DFT results

With HSE, we obtain for InAl2As2Sb (I-4m2) a theoretical bandgap energy of 1.38 eV.
With HSE, we obtain for Re_Au in A15 Ta3Au (1 in 8) an electronic DOS in a window of about ±0.4 eV centered on the Fermi energy of 0.810 states/eV per atom.
Calculations on SnO2 (Fd-3m) with r²SCAN yield an enthalpy of formation of -1.63 eV/atom. When SnO2 (rutile, P42/mnm) is measured, the formation enthalpy is -138.8 kcal/mol.
Calculations on the (11-20) facet of Pb3Se2Te (P-3m1) (8.8 Å film) with r²SCAN+rVV10 yield a γ_surf of 0.44 J/m².
With PBEsol+D3(BJ), we obtain for the (11-20) facet of InAl4P4As (R3m) (4.0 Å film) an ionisation energy of 5.79 eV.
Calculations on Au_Pt (4-fold site) in Y2Pt3ZnGa4 (C222) (1 in 9) with HSE yield an energy of substitution of 0.95 eV.
With r²SCAN+rVV10, we obtain for Al_Mn in La2CoMnO6 (R-3) (1 in 4) an electronic DOS in a window of about ±0.4 eV centered on the Fermi energy of 0.216 states/eV per atom, a spin polarization near the Fermi level of -85.51 %, a total magnetic moment per cell of 22 μ_B and a maximum atom-resolved spin moment of 2.781 μ_B.
With r²SCAN, we obtain for neutral V_S (site 2 of 3) in Ba2Bi2S5 (C2/m) (36-atom cell, from the pure elements) a defect formation energy of 2.60 eV.
With LDA, we obtain for ZrSnS4 (Cm) an electronic DOS in a window of about ±0.4 eV centered on the Fermi energy of 0.200 states/eV per atom.
Calculations on Pb6S2TeSe3 (Cm) with HSE yield a theoretical bandgap energy of 0.75 eV.
Calculations on a neutral Ru vacancy in Ba2RuH6 (Fm-3m) (36-atom cell) with r²SCAN (remark: doubtful: the result may have an error that comes from the set-up or the analysis) yield a maximum atom-resolved spin moment of 0.380 μ_B.
Calculations on Cs2TaBr4I2 (I4/mmm) with MACE-MPA-0 (machine-learned potential) yield a highest Γ-point phonon frequency of the simulation cell of 182.1 1/cm.
Calculations on neutral Sb_Zn in Sr2ZnNSb (P21/m) (30-atom cell, from the pure elements) with HSE (remark: doubtful: it includes the strain energy of another functional's geometry) yield a defect formation energy of 1.79 eV.
Calculations on Li_Mn in Mn3Pt (Pm-3m) (1 in 24) with GGA-PBEsol (remark: doubtful) yield a unit-cell parameter a of 3.654 Å, a ⟨d⟩ from the doped site to its 12 NNs of 2.609 Å and a volume change per atom of 5.285 %.
With HSE, we obtain for the (100) facet of BiSb3Te6 (Imm2) (8.7 Å film) a vacuum work function of 4.37 eV.
Calculations on O substituting for N in V3Ga2N (P4132) (1 in 4) with GGA-PBEsol yield an electronic DOS in a window of about ±0.4 eV centered on the Fermi energy of 0.690 states/eV per atom.
With r²SCAN, we obtain for neutral V_N (site 4 of 5) in Hf2Nb4CN5 (P3m1) (48-atom cell) an average outward relaxation of the first-neighbor shell around the defect of -0.005 Å and a maximum atomic displacement in the host lattice of 0.071 Å.
Calculations on Sc6Ga2N (Fm-3m) with LDA yield an electronic DOS in a window of about ±0.2 eV centered on the Fermi energy of 0.833 states/eV per atom.
Calculations on TiV2Mn (Immm) with HSE (remark: doubtful: it includes the strain energy of another functional's geometry) yield an enthalpy of formation of 0.21 eV/atom.
Calculations on MgCd4SeTe4 (Cm) with GGA-PBEsol yield a S-wave velocity of the polycrystalline material of 1.593 km/s and a Debye temperature from elastic constants of 166.8 K.
With HSE, we obtain for Bi_Cu in MgCu2O3 (Pmmn) (25% Bi) (remark: doubtful: the cells may differ in a second way, such as a distortion that only some of them made, so their differences needn't come from the stated change) an electronic DOS in a window of about ±0.4 eV centered on the Fermi energy of 0.211 states/eV per atom.
With DD-r²SCANH, we obtain for neutral V_Li (site 1 of 3) in Li3RuO4 (P2/c) (32-atom cell) a theoretical largest spacing between adjacent energy levels near the Fermi level of 1.264 eV, a theoretical occupied-unoccupied gap of 1.264 eV, a total magnetic moment per cell of 1 μ_B and a maximum atom-resolved spin moment of 1.705 μ_B.
Calculations on the (110) facet of Sr2PdAg (Fm-3m) (13.2 Å film) with r²SCAN (remark: doubtful) yield an electronic DOS in a window of about ±0.2 eV centered on the Fermi energy of 0.522 states/eV per atom.
Calculations on the (100) facet of Fe4Pt2Pd2Ni (C2/m) (21.5 Å film) with HSE yield an electronic DOS in a window of about ±0.2 eV centered on the Fermi energy of 0.346 states/eV per atom, a spin polarization near the Fermi level of -37.35 % and a maximum atom-resolved spin moment of 3.555 μ_B.
With r²SCAN, we obtain for neutral Cu_W (12-fold site) in W2RuCuAl4 (Pmm2) (32-atom cell) an average outward relaxation of the first-neighbor shell around the defect of 0.000 Å and a maximum atomic displacement in the host lattice of 0.099 Å.
Calculations on Pb substituting for Sn (next to 3 Ge and 1 Sn) in Sn2Ge3 (Cm) (1 in 12) with GGA-PBEsol yield an electronic DOS in a window of about ±0.4 eV centered on the Fermi energy of 0.111 states/eV per atom.
With r²SCAN+SOC, we obtain for Ca2LaYGa4Si3Ge (Cm) an electronic DOS in a window of about ±0.4 eV centered on the Fermi energy of 0.336 states/eV per atom.
With GGA-PBEsol, we obtain for a (110)-oriented film of NaBa2RuO6 (about 12 Å thick) a unit-cell parameter a of 5.789 Å, a b-axis length of 8.186 Å, a ⟨dNN⟩ of 2.072 Å and a thickness excluding van der Waals radii of 10.94 Å.
Calculations on the (10-10) facet of CaScSe2 (R-3m) (4.5 Å film) with GGA-PBEsol yield an electronic DOS in a window of about ±0.2 eV centered on the Fermi energy of 0.750 states/eV per atom.
Calculations on the (001) facet of Pd4Al (P213) (13.2 Å film) with HISS (remark: doubtful: it includes the strain energy of another functional's geometry) yield a γ_surf of 1.55 J/m².
Calculations on an atomically thin sheet of MoReSe4 (Pmmn) (2 layers) with r²SCAN+SOC yield an electronic DOS in a window of about ±0.2 eV centered on the Fermi energy of 0.470 states/eV per atom.
With LDA, we obtain for the (11-20) facet of CdZn4S2Te3 (R3m) (8.3 Å film) (remark: doubtful: it includes the strain energy of another functional's geometry) a γ_surf of 0.38 J/m².